Relaxed structures from a DFT study of these cases:
- MoCl5 adsorbed on a full inhibitor layer of butylphosphonic acid (bound by BuPO3H2 → PC4H10O3* + ½ H2; 5.4 per nm²) on bare Co(0001)
- the reaction MoCl5 → MoCl4* + Cl* at a full inhibitor layer of butylphosphonic acid (bound by BuPO3H2 → PC4H10O3* + ½ H2; 5.4 per nm²) on bare Co(0001)
- the reaction [C4H9O3P]H* + MoCl5 → [C4H9O3P]MoCl4* + HCl at a full inhibitor layer of butylphosphonic acid (bound by BuPO3H2 → PC4H10O3* + ½ H2; 5.4 per nm²) on bare Co(0001)
- MoCl5 adsorbed on a full inhibitor layer of butylphosphonic acid (bound by BuPO3H2 → PC4H10O3* + ½ H2; 5.4 per nm²), less one molecule per cell, on bare Co(0001)
- the reaction [C4H9O3P]H* + MoCl5 → [C4H9O3P]MoCl4* + HCl at a full inhibitor layer of butylphosphonic acid (bound by BuPO3H2 → PC4H10O3* + ½ H2; 5.4 per nm²), less one molecule per cell, on bare Co(0001)
- the reaction MoCl5 → MoCl5* (between the inhibitors) at a full inhibitor layer of butylphosphonic acid (bound by BuPO3H2 → PC4H10O3* + ½ H2; 5.4 per nm²), less one molecule per cell, on bare Co(0001)

They can include metastable forms and reference structures, such as a clean host or a free molecule. Learned potentials proposed many of the starting structures, and made any amorphous part.

A slab (C28Cl5Co112H70MoO21P7, net moment 205.5 μB), relaxed in r2SCAN+rVV10 with the first 56 atoms held:
244
Lattice="13.0347 0 0 -6.5174 11.2884 0 0 0 30" pbc="T T F"
Co 3.724 0.537 6
Co 10.242 0.537 6
Co -0.466 1.344 6
Co 6.052 1.344 6
Co 1.862 2.15 6
Co 8.38 2.15 6
Co 4.19 2.957 6
Co 10.707 2.957 6
Co 0 3.763 6
Co 6.517 3.763 6
Co 2.328 4.569 6
Co 8.845 4.569 6
Co -1.862 5.375 6
Co 4.655 5.375 6
Co 0.465 6.182 6
Co 6.983 6.182 6
Co -3.724 6.988 6
Co 2.793 6.988 6
Co -1.397 7.794 6
Co 5.121 7.794 6
Co 0.931 8.601 6
Co 7.448 8.601 6
Co -3.259 9.407 6
Co 3.259 9.407 6
Co -0.931 10.213 6
Co 5.586 10.213 6
Co -5.121 11.02 6
Co 1.397 11.02 6
Co 5.121 0.269 8.001
Co 11.638 0.269 8.001
Co 0.931 1.075 8.001
Co 7.448 1.075 8.001
Co 3.259 1.881 8.001
Co 9.776 1.881 8.001
Co -0.931 2.688 8.001
Co 5.586 2.688 8.001
Co 1.397 3.494 8.001
Co 7.914 3.494 8.001
Co 3.724 4.3 8.001
Co 10.242 4.3 8.001
Co -0.465 5.107 8.001
Co 6.052 5.107 8.001
Co 1.862 5.913 8.001
Co 8.38 5.913 8.001
Co -2.328 6.719 8.001
Co 4.19 6.719 8.001
Co 0 7.526 8.001
Co 6.517 7.526 8.001
Co -4.19 8.332 8.001
Co 2.328 8.332 8.001
Co -1.862 9.138 8.001
Co 4.655 9.138 8.001
Co 0.466 9.945 8.001
Co 6.983 9.945 8.001
Co -3.724 10.751 8.001
Co 2.793 10.751 8.001
Co 6.062 1.336 10.027
Co 8.389 2.17 10.019
Co 4.189 2.98 10.016
Co 10.728 2.996 10.014
Co 0.012 3.803 10.042
Co 6.55 3.788 10.046
Co 2.358 4.587 10.046
Co 6.997 6.174 10.034
Co 2.798 6.989 10.027
Co 5.124 7.826 10.025
Co 0.927 8.615 10.023
Co 7.463 8.638 10.042
Co -3.248 9.421 10.028
Co 3.753 0.549 10.061
Co 10.271 0.531 10.072
Co -0.462 1.336 10.095
Co 1.868 2.151 10.072
Co 8.887 4.569 10.075
Co 4.684 5.37 10.067
Co 0.484 6.156 10.113
Co -3.697 7.002 10.062
Co -1.401 7.793 10.06
Co 3.279 9.428 10.067
Co -0.92 10.227 10.076
Co 5.6 10.227 10.136
Co -5.146 11.03 10.085
Co 1.419 11.01 10.07
Co -1.828 5.383 10.182
Co 7.476 1.096 11.912
Co 9.813 1.926 11.873
Co -0.89 2.74 11.935
Co 5.595 2.677 11.872
Co 1.391 3.547 11.928
Co 8.378 5.905 11.942
Co 4.215 6.719 11.907
Co 6.517 7.523 11.872
Co 0.018 7.553 11.935
Co 2.309 8.344 11.902
Co 5.148 0.282 12.034
Co 3.292 1.892 11.973
Co 7.915 3.477 12
Co 3.738 4.249 12.025
Co 6.069 5.116 12.041
Co 1.95 5.958 12.029
Co -4.222 8.366 11.975
Co -1.887 9.172 11.961
Co 0.476 9.957 12.015
Co -3.768 10.729 11.951
Co 11.618 0.323 12.123
Co 1.002 1.121 12.128
Co 10.272 4.308 12.117
Co -2.349 6.717 12.145
Co 4.598 9.119 12.05
Co 6.926 9.914 12.108
Co 2.803 10.804 12.056
Co -0.409 5.183 12.313
O 2.672 0.781 13.526
O 0.361 2.441 13.591
O 7.988 2.949 13.93
O 2.155 6.398 13.935
Cl -1.297 7.973 13.89
O 9.037 0.07 13.958
O 3.876 3.859 14.028
O 5.972 5.25 14.041
Cl 8.755 7.076 13.985
O 4.977 0.281 14.133
O 10.19 4.179 14.06
O 4.42 8.797 14.05
O 6.777 9.659 14.125
O 0.364 10.149 14.127
O 11.51 0.933 14.175
O -0.123 5.315 14.218
H -0.523 10.745 14.291
P 3.538 0.18 14.704
H 6.737 2.867 14.678
H 6.092 6.685 14.672
P -0.287 1.622 14.754
H 2.626 4.041 14.786
H 3.16 8.994 14.795
H -5.882 10.941 14.807
P 9.123 3.457 14.86
P 5.101 4.278 14.853
P 1.204 5.662 14.897
P 5.699 8.892 14.904
O -3.455 10.049 14.932
P 1.656 10.562 14.915
H 10.228 1.594 14.981
O 5.885 2.988 15.237
O 0.705 0.55 15.284
O 6.165 7.465 15.298
O 1.872 4.327 15.393
O 2.346 9.25 15.361
O 9.733 2.215 15.59
H 7.598 4.986 15.786
H 2.826 2.07 15.914
H -1.163 3.492 15.935
Mo -2.908 8.274 15.879
C 3.403 1.184 16.196
C -0.527 2.644 16.196
C 8.451 4.436 16.184
H 3.978 5.886 16.161
H 8.003 1.183 16.274
H 0.333 7.389 16.29
H 4.753 10.54 16.293
H 6.567 0.171 16.374
C 7.658 0.159 16.383
H 4.418 1.525 16.415
H 0.469 3.055 16.378
C 4.713 5.109 16.393
H 9.22 5.184 16.375
C 1.096 6.618 16.408
H 2.051 7.151 16.456
C 5.408 9.684 16.482
H 5.638 5.642 16.634
Cl -2.062 6.299 16.82
H 6.379 10.084 16.783
H 1.841 0.026 17.145
Cl -1.281 9.443 17.092
H 11.083 1.372 17.234
C 2.781 0.5 17.418
C -1.01 1.887 17.437
H 7.235 3.111 17.401
H 3.324 3.822 17.425
H 3.827 8.538 17.431
C 8.13 3.731 17.501
Cl -4.614 8.384 17.458
C 4.29 4.294 17.608
H -0.006 5.192 17.599
H 5.446 7.866 17.634
C 4.876 8.798 17.609
H -0.279 1.117 17.702
C 0.874 5.825 17.696
H 1.429 9.779 17.73
C 1.645 10.85 17.699
H 8.951 3.057 17.766
H 5.01 3.489 17.786
H -3.08 10.989 17.757
H 2.735 10.951 17.753
H 1.719 5.155 17.871
H 1.893 2.285 18.245
H -1.847 3.666 18.311
H 7.19 5.486 18.32
C 2.546 1.464 18.57
C -1.215 2.824 18.621
C 7.942 4.749 18.621
H 3.561 6.049 18.611
H -0.034 7.538 18.609
H 8.867 5.322 18.741
H 6.431 0.203 18.788
C 4.207 5.194 18.838
C 7.521 0.24 18.903
H 7.796 1.299 18.918
H 3.494 1.926 18.861
H -0.253 3.261 18.911
C 0.684 6.761 18.886
H 4.498 10.462 18.928
H 5.197 5.617 19.036
C 5.025 9.503 18.954
H 1.631 7.275 19.096
H 6.085 9.739 19.1
H 0.977 0.306 19.517
H 10.214 1.705 19.553
C 1.935 0.765 19.775
C 11.193 2.118 19.815
H 6.632 3.507 19.826
H 2.704 4.062 19.914
C 7.546 4.097 19.937
H -0.807 5.621 19.95
H 3.47 8.404 19.997
C 3.696 4.485 20.082
C 0.184 6.044 20.132
C 4.523 8.667 20.122
H -3.929 11.256 20.135
H 11.818 1.291 20.159
H 5.091 7.738 20.208
H 1.095 9.818 20.225
C 1.403 10.867 20.214
H 8.33 3.422 20.291
H 4.357 3.665 20.374
H 0.848 5.228 20.427
H 2.486 10.897 20.359
H 1.761 1.461 20.599
H 11.052 2.802 20.654
H 7.371 4.84 20.717
H 3.628 5.175 20.926
H 0.102 6.728 20.979
H 7.456 0.073 21.069
H 4.62 9.205 21.067

A slab (C28Cl5Co112H70MoO21P7, net moment 205.5 μB), relaxed in r2SCAN+rVV10 with the first 56 atoms held:
244
Lattice="13.0347 0 0 -6.5174 11.2884 0 0 0 30" pbc="T T F"
Co 3.724 0.537 6
Co 10.242 0.537 6
Co -0.466 1.344 6
Co 6.052 1.344 6
Co 1.862 2.15 6
Co 8.38 2.15 6
Co 4.19 2.957 6
Co 10.707 2.957 6
Co 0 3.763 6
Co 6.517 3.763 6
Co 2.328 4.569 6
Co 8.845 4.569 6
Co -1.862 5.375 6
Co 4.655 5.375 6
Co 0.465 6.182 6
Co 6.983 6.182 6
Co -3.724 6.988 6
Co 2.793 6.988 6
Co -1.397 7.794 6
Co 5.121 7.794 6
Co 0.931 8.601 6
Co 7.448 8.601 6
Co -3.259 9.407 6
Co 3.259 9.407 6
Co -0.931 10.213 6
Co 5.586 10.213 6
Co -5.121 11.02 6
Co 1.397 11.02 6
Co 5.121 0.269 8.001
Co 11.638 0.269 8.001
Co 0.931 1.075 8.001
Co 7.448 1.075 8.001
Co 3.259 1.881 8.001
Co 9.776 1.881 8.001
Co -0.931 2.688 8.001
Co 5.586 2.688 8.001
Co 1.397 3.494 8.001
Co 7.914 3.494 8.001
Co 3.724 4.3 8.001
Co 10.242 4.3 8.001
Co -0.465 5.107 8.001
Co 6.052 5.107 8.001
Co 1.862 5.913 8.001
Co 8.38 5.913 8.001
Co -2.328 6.719 8.001
Co 4.19 6.719 8.001
Co 0 7.526 8.001
Co 6.517 7.526 8.001
Co -4.19 8.332 8.001
Co 2.328 8.332 8.001
Co -1.862 9.138 8.001
Co 4.655 9.138 8.001
Co 0.466 9.945 8.001
Co 6.983 9.945 8.001
Co -3.724 10.751 8.001
Co 2.793 10.751 8.001
Co 6.061 1.336 10.025
Co 8.389 2.17 10.02
Co 4.189 2.979 10.015
Co 10.728 2.996 10.014
Co 0.011 3.802 10.042
Co 6.549 3.788 10.048
Co 2.358 4.585 10.045
Co 6.997 6.173 10.033
Co 2.798 6.988 10.026
Co 5.124 7.825 10.025
Co 0.928 8.614 10.023
Co 7.463 8.638 10.044
Co -3.248 9.42 10.029
Co 3.754 0.548 10.064
Co 10.271 0.531 10.072
Co -0.462 1.335 10.094
Co 1.868 2.15 10.072
Co 8.887 4.568 10.075
Co 4.683 5.37 10.068
Co 0.484 6.155 10.112
Co -3.697 7.001 10.062
Co -1.401 7.792 10.058
Co 3.279 9.428 10.067
Co -0.921 10.227 10.076
Co 5.601 10.226 10.136
Co -5.146 11.028 10.086
Co 1.418 11.01 10.07
Co -1.828 5.382 10.18
Co 7.474 1.095 11.913
Co 9.812 1.926 11.873
Co -0.891 2.739 11.936
Co 5.595 2.675 11.872
Co 1.391 3.546 11.927
Co 8.377 5.905 11.942
Co 4.215 6.718 11.907
Co 6.517 7.522 11.871
Co 0.019 7.552 11.935
Co 2.309 8.343 11.902
Co 5.15 0.28 12.039
Co 3.29 1.891 11.974
Co 7.915 3.475 12.001
Co 3.738 4.248 12.026
Co 6.068 5.116 12.042
Co 1.95 5.957 12.027
Co -4.222 8.364 11.975
Co 4.597 9.119 12.05
Co -1.886 9.172 11.961
Co 0.475 9.955 12.013
Co -3.769 10.728 11.953
Co 11.616 0.325 12.125
Co 1.001 1.12 12.128
Co 10.27 4.309 12.117
Co -2.349 6.716 12.141
Co 6.926 9.912 12.109
Co 2.8 10.803 12.053
Co -0.407 5.182 12.309
O 2.67 0.779 13.525
O 0.36 2.438 13.593
O 7.988 2.949 13.93
O 2.156 6.395 13.932
Cl -1.299 7.967 13.888
O 9.031 0.074 13.956
O 3.875 3.853 14.03
O 5.969 5.247 14.046
Cl 8.749 7.076 13.985
O 4.419 8.795 14.049
O 4.976 0.282 14.131
O 10.191 4.18 14.058
O 6.777 9.653 14.126
O 0.365 10.141 14.138
O 11.51 0.928 14.175
O -0.122 5.311 14.215
H -0.514 10.737 14.296
P 3.538 0.179 14.702
H 6.736 2.865 14.68
H 6.089 6.679 14.674
P -0.287 1.618 14.755
H 2.625 4.037 14.786
H 3.166 8.998 14.794
H -5.882 10.936 14.807
P 9.124 3.457 14.858
P 5.099 4.273 14.856
P 1.204 5.659 14.894
P 5.697 8.888 14.904
O -3.454 10.047 14.93
P 1.658 10.564 14.919
H 10.231 1.595 14.977
O 5.885 2.985 15.24
O 0.704 0.545 15.284
O 6.16 7.46 15.299
O 1.872 4.325 15.393
O 2.356 9.256 15.367
O 9.737 2.216 15.587
H 7.599 4.984 15.787
H 2.821 2.065 15.915
H -1.16 3.488 15.938
Mo -2.906 8.272 15.877
C 3.399 1.18 16.196
C -0.526 2.638 16.198
C 8.454 4.436 16.183
H 3.972 5.876 16.171
H 8.028 1.18 16.287
H 0.329 7.387 16.284
H 4.75 10.536 16.295
H 6.574 0.193 16.373
C 7.665 0.162 16.388
H 4.413 1.522 16.417
H 0.47 3.048 16.381
C 4.711 5.101 16.399
H 9.222 5.185 16.372
C 1.096 6.619 16.402
H 2.049 7.155 16.445
C 5.406 9.68 16.482
H 5.635 5.636 16.639
Cl -2.059 6.298 16.822
H 6.377 10.082 16.782
H 1.834 0.024 17.142
Cl -1.278 9.445 17.084
H 11.081 1.368 17.236
C 2.778 0.491 17.415
C -1.01 1.881 17.438
H 7.242 3.111 17.405
H 3.327 3.808 17.431
H 3.826 8.534 17.433
C 8.138 3.731 17.502
Cl -4.617 8.381 17.45
C 4.293 4.279 17.611
H 0.004 5.192 17.604
H 5.445 7.861 17.633
C 4.876 8.794 17.61
H -0.28 1.109 17.702
C 0.882 5.83 17.694
H 1.4 9.773 17.732
C 1.636 10.84 17.705
H -3.087 10.973 17.746
H 8.959 3.056 17.764
H 5.015 3.472 17.781
H 2.728 10.92 17.762
H 1.731 5.165 17.869
H 1.903 2.273 18.261
H -1.845 3.658 18.318
H 7.202 5.486 18.326
C 2.553 1.446 18.576
C -1.212 2.817 18.625
C 7.956 4.749 18.623
H 3.563 6.022 18.637
H -0.047 7.529 18.609
H 8.882 5.321 18.738
H 6.431 0.222 18.791
C 4.218 5.169 18.849
C 7.521 0.24 18.908
H 7.815 1.294 18.923
H 3.505 1.9 18.867
H -0.25 3.254 18.912
C 0.693 6.772 18.879
H 4.502 10.458 18.931
H 5.207 5.596 19.04
C 5.027 9.497 18.956
H 1.632 7.309 19.066
H 6.088 9.73 19.1
H 0.978 0.293 19.52
H 10.222 1.692 19.56
C 1.942 0.739 19.778
C 11.201 2.108 19.82
H 6.652 3.507 19.834
H 2.733 4.021 19.934
C 7.567 4.096 19.94
H -0.745 5.599 19.981
H 3.469 8.403 20
C 3.726 4.445 20.093
C 0.235 6.054 20.141
C 4.525 8.661 20.123
H -3.927 11.219 20.123
H 11.829 1.282 20.161
H 5.088 7.728 20.204
H 1.059 9.817 20.232
C 1.39 10.859 20.219
H 8.352 3.419 20.288
H 4.393 3.624 20.366
H 0.929 5.262 20.433
H 2.474 10.865 20.362
H 1.781 1.426 20.611
H 11.06 2.791 20.66
H 7.398 4.838 20.723
H 3.667 5.125 20.945
H 0.148 6.745 20.982
H 7.456 0.077 21.074
H 4.627 9.196 21.068

A slab (C28Co112H70O21P7, net moment 201.9 μB), relaxed in r2SCAN+rVV10 with the first 56 atoms held:
238
Lattice="13.0347 0 0 -6.5174 11.2884 0 0 0 27.5" pbc="T T F"
Co 3.724 0.537 6
Co 10.242 0.537 6
Co -0.466 1.344 6
Co 6.052 1.344 6
Co 1.862 2.15 6
Co 8.38 2.15 6
Co 4.19 2.957 6
Co 10.707 2.957 6
Co 0 3.763 6
Co 6.517 3.763 6
Co 2.328 4.569 6
Co 8.845 4.569 6
Co -1.862 5.375 6
Co 4.655 5.375 6
Co 0.465 6.182 6
Co 6.983 6.182 6
Co -3.724 6.988 6
Co 2.793 6.988 6
Co -1.397 7.794 6
Co 5.121 7.794 6
Co 0.931 8.601 6
Co 7.448 8.601 6
Co -3.259 9.407 6
Co 3.259 9.407 6
Co -0.931 10.213 6
Co 5.586 10.213 6
Co -5.121 11.02 6
Co 1.397 11.02 6
Co 5.121 0.269 8.001
Co 11.638 0.269 8.001
Co 0.931 1.075 8.001
Co 7.448 1.075 8.001
Co 3.259 1.881 8.001
Co 9.776 1.881 8.001
Co -0.931 2.688 8.001
Co 5.586 2.688 8.001
Co 1.397 3.494 8.001
Co 7.914 3.494 8.001
Co 3.724 4.3 8.001
Co 10.242 4.3 8.001
Co -0.465 5.107 8.001
Co 6.052 5.107 8.001
Co 1.862 5.913 8.001
Co 8.38 5.913 8.001
Co -2.328 6.719 8.001
Co 4.19 6.719 8.001
Co 0 7.526 8.001
Co 6.517 7.526 8.001
Co -4.19 8.332 8.001
Co 2.328 8.332 8.001
Co -1.862 9.138 8.001
Co 4.655 9.138 8.001
Co 0.466 9.945 8.001
Co 6.983 9.945 8.001
Co -3.724 10.751 8.001
Co 2.793 10.751 8.001
Co 10.254 0.543 10.027
Co -0.462 1.37 10.03
Co 6.07 1.357 10.041
Co 1.876 2.182 10.044
Co -3.715 6.994 10.047
Co 2.808 6.991 10.033
Co -1.383 7.806 10.025
Co 5.129 7.82 10.04
Co 7.473 8.628 10.036
Co -3.234 9.44 10.035
Co 3.737 0.534 10.066
Co 8.384 2.183 10.054
Co 4.201 2.989 10.057
Co 10.734 2.976 10.058
Co 0.022 3.775 10.136
Co 6.544 3.788 10.08
Co 2.343 4.568 10.096
Co 8.853 4.577 10.104
Co -1.83 5.383 10.074
Co 4.677 5.362 10.085
Co 0.466 6.174 10.076
Co 7.004 6.178 10.052
Co 0.942 8.627 10.058
Co 3.284 9.415 10.058
Co -0.897 10.236 10.06
Co 5.611 10.202 10.083
Co -5.102 11.011 10.076
Co 1.404 11.015 10.082
Co 11.668 0.254 11.914
Co 0.938 1.078 11.888
Co 3.277 1.903 11.922
Co 9.785 1.892 11.926
Co 5.588 2.694 11.94
Co 4.23 6.736 11.915
Co 6.576 7.534 11.888
Co -4.162 8.371 11.926
Co -1.86 9.155 11.93
Co 5.163 0.324 11.985
Co 7.514 1.089 11.983
Co 10.259 4.334 11.992
Co 1.881 5.961 11.963
Co -2.298 6.773 11.953
Co 0.011 7.565 11.968
Co 2.323 8.339 11.957
Co 2.834 10.781 11.969
Co -0.97 2.649 12.067
Co 1.396 3.469 12.108
Co 7.878 3.49 12.069
Co 3.709 4.33 12.095
Co -0.47 5.097 12.094
Co 6.089 5.168 12.057
Co 8.455 5.961 12.055
Co 4.62 9.111 12.084
Co 6.984 9.934 12.085
Co 0.438 9.958 12.076
Co -3.723 10.775 12.076
O 8.769 0.57 13.64
O 1.269 7.167 13.573
O 9.597 5.295 13.707
O 5.048 1.017 13.864
O 6.862 9.996 14.031
O -3.779 11.251 14.043
O -1.019 2.272 14.104
O 1.402 3.02 14.058
O -0.449 5.395 14.099
O 5.913 5.657 14.057
O 0.55 10.081 14.148
O 7.949 3.46 14.16
O 3.665 4.486 14.159
O 4.595 8.864 14.171
P 4.076 0.221 14.731
P 0.587 6.326 14.691
H 6.344 6.974 14.705
P 1.659 10.948 14.741
H 1.374 0.471 14.814
H 10.874 2.945 14.753
H 6.622 3.39 14.814
P 9.067 4.31 14.772
H 3.428 9.56 14.821
H -0.853 10.055 14.76
P 0.303 2.389 14.892
P 4.968 4.776 14.889
H 2.358 5.054 14.915
P 5.943 9.14 14.87
O -1.794 10.127 15.123
O 6.637 7.78 15.239
O 5.71 3.455 15.275
O 0.765 0.986 15.414
O 10.188 3.413 15.36
H -0.971 7.917 15.425
O 2.76 10.073 15.405
O 1.716 5.585 15.483
H 6.839 1.343 15.692
H 7.767 5.931 15.915
C -0.117 7.429 15.904
H 3.151 1.95 16.013
C 7.619 0.69 16.09
H 0.635 8.204 16.09
H -0.58 4.129 16.204
C 8.553 5.238 16.213
H 3.955 6.438 16.219
H 5.153 10.883 16.208
C 3.779 1.09 16.266
H 8.476 1.331 16.332
C -0.024 3.225 16.446
C 4.615 5.595 16.442
C 5.652 9.94 16.446
H 9.421 5.86 16.468
H 4.738 1.497 16.597
H 5.558 6.017 16.802
H 0.939 3.54 16.857
H 6.629 10.212 16.855
H 11.35 1.944 16.996
H -1.311 6.012 17.013
H 3.991 8.644 16.959
H -4.271 11.023 16.959
H 3.1 4.206 17.113
H -0.296 10.669 17.085
H 7.243 3.806 17.159
C -0.54 6.763 17.212
C 0.619 11.219 17.326
C 3.139 0.229 17.353
C 8.131 4.392 17.415
C -0.796 2.381 17.463
C 3.998 4.692 17.507
C 4.835 9.133 17.454
H 0.31 6.225 17.647
H 1.366 10.472 17.618
H -2.686 10.72 17.642
H 8.921 3.673 17.658
H -0.177 1.543 17.799
H 4.7 3.889 17.76
H -1.954 8.272 17.8
H 5.454 8.335 17.878
H 3.708 10.829 18.104
H 6.184 1.656 18.197
C -1.071 7.777 18.22
H 2.099 1.871 18.258
H -1.871 4.036 18.299
H 7.087 6.01 18.38
H -0.321 8.562 18.363
C 6.877 0.863 18.504
H 2.94 6.281 18.482
C 2.755 1.052 18.575
C 7.833 5.251 18.64
C 4.293 10.024 18.565
C -1.23 3.223 18.658
H 7.811 1.373 18.77
C 3.634 5.479 18.76
H 8.737 5.806 18.918
H 3.653 1.526 18.99
H -0.352 3.707 19.102
H 4.533 5.977 19.145
H 2.578 8.799 19.072
H 5.127 10.514 19.081
H 10.176 1.942 19.295
H -5.367 11.054 19.252
H -2.15 6.348 19.448
H 2.093 4.143 19.491
H -1.148 10.937 19.48
C 2.063 0.222 19.646
H 6.422 3.897 19.576
C -1.404 7.139 19.561
C 3.432 9.27 19.567
C 6.32 0.133 19.718
C 11.07 2.412 19.715
C 7.344 4.429 19.825
C 3.016 4.611 19.845
H -0.515 6.684 20.006
H -3.808 10.7 19.994
H 11.705 1.614 20.108
H 8.086 3.68 20.114
H 3.697 3.808 20.142
H 4 8.477 20.06
H 0.493 10.644 20.057
H -1.797 7.871 20.269
H 3.045 9.934 20.343
H 1.788 0.826 20.512
H 6.148 0.815 20.553
H 10.758 3.036 20.556
H 7.145 5.056 20.696
H 2.777 5.194 20.737
